According to r²SCAN+rVV10 with HSE06 band edges, a vanadium vacancy in V2O3(SeO3)2 (space group P21/c) (reduced coordinates (0.39, 0.13, 0.63), position 4e) has a (+3/+2) triple donor level above the valence band of 0.64 eV, a (+3/+2) triple donor level below the conduction band of 2.67 eV, a (+2/+1) double donor level above the valence band of 1.45 eV, a (+2/+1) double donor level below the conduction band of 1.85 eV, a (+1/−1) transition level above the valence band of 1.68 eV and a (+1/−1) transition level below the conduction band of 1.62 eV.
According to DFT (r2SCAN), Ar diffusing interstitially in β-Ga2O3 (charge state 0) has an energy barrier for migration along [0 1 0] of 0.31 eV, a (2 0 -1) in-plane migration barrier (upper bound) of 2.60 eV and an upper bound for the barrier height of long-range 3-D migration of 2.78 eV.
According to hybrid DFT (HSE06), N on O's site in BaSb2O6 (space group P-31m) has a (+1/0) donor level above the valence band of 1.40 eV, a donor ionization energy (+1/0) of 3.43 eV, an acceptor ionization energy (0/−1) of 3.00 eV and a (0/−1) acceptor level below the conduction band of 1.83 eV.
According to DFT (r2SCAN), V_Hf-mediated W_Hf diffusion in monoclinic HfO2 (charge state -2) (remark: The r2SCAN search in the smaller supercell gave a path whose top lies 0.2 eV above this path's highest saddle in that same cell; this method missed its lab check) has a migration energy barrier in the [0 0 1] direction of 3.30 eV.
At the r²SCAN with HSE06 band edges level, BaZn3Sn4O12 (space group Im-3) shows a p-type doping limit above the VBM of 1.78 eV and an n-type doping limit (E_CBM − E_F) of -0.44 eV.
At the DD-RSH-CAM level, a Mg-on-Dy substitution in Dy2OS2 (space group P21/c) (reduced coordinates (0.08, 0.14, 0.32), position 4e) (remark: further charges may be stable; 4f levels left out) shows an acceptor ionization energy (0/−1) of 0.45 eV and a (0/−1) acceptor level below the conduction band of 3.50 eV.
According to hybrid DFT (HSE06), an Au interstitial in SrAu2S2 (space group I41/amd) has a (+1/0) donor level above the valence band of 1.76 eV, a donor ionization energy (+1/0) of 0.67 eV, an acceptor ionization energy (0/−1) of 2.08 eV, a (0/−1) acceptor level below the conduction band of 0.34 eV, a (−1/−2) double acceptor level above the valence band of 2.30 eV and a (−1/−2) double acceptor level below the conduction band of 0.13 eV.
At the r²SCAN+U level, the (10-17) surface of MgMnGa2O6 (space group R3) (ending in O over Ga (out of MgGa), O and GaO, from the bulk band edges) shows a CBM depth below vacuum of 5.1 eV.
At the DFT (r2SCAN) level, the ZrCo2Si2(001) surface (space group I4/mmm) (top layer a half-occupied layer of Zr, then Si) shows an E_surf of 2.2 J m-2.
According to r²SCAN with HSE06 band edges, a F-on-O substitution in K2Si2O5 (space group Cc) (under growth conditions most conducive to the defect, on the 4a site at (0.4, 0.08, 0.22)) has a defect formation energy ΔH_D,q (q = +1, E_F = E_V) of -3.17 eV and a defect formation energy ΔH_D,q (q = -1, E_F = E_V) of 6.52 eV.
According to DFT (r2SCAN), the eulytite-type Bi4Ge3O12(100) surface (top layer a half-occupied layer of Ge, then 2 O, from the bulk band edges) has an ionisation energy of 6.5 eV.
At the DFT (r2SCAN) level, the (100) surface of Cu13Ge3MoS16 (space group P-43n) (ending in Cu4Ge (out of Cu7Ge) over 8 S, Cu6Ge2Mo, 8 S, Cu7Ge and 8 S) shows an electron work function of 4.7 eV.
At the r²SCAN+rVV10 with HSE06 band edges level, interstitial H in Cu2MgSnTe4 (space group I-4) shows a (+1/0) donor level above the valence band of 0.69 eV and a donor ionization energy (+1/0) of 0.02 eV.
At the hybrid DFT (HSE06) level, the monoclinic WO3(010) surface (space group P21/c) (top layer a half-occupied layer of O, then a half-occupied layer of O and W2O3, from the bulk band edges) shows an ionisation energy of 9.0 eV.
At the r²SCAN+rVV10 level, gold dissolved at low concentration in PdTe2 (space group P-3m1) (remark: it replaces Pd) shows a dissolution enthalpy under solute-saturated conditions of 0.14 eV and a ΔV of 0.0 Å³ per solute atom.
According to DFT (r2SCAN), the Dy2O3(01-11) surface (space group P-3m1) (top layer O, then Dy) (remark: 4f levels left out) has an E_CBM − E_SS (lowest unoccupied surface state) of 0.38 eV and a mean in-plane tensile surface stress of 2.4 N/m.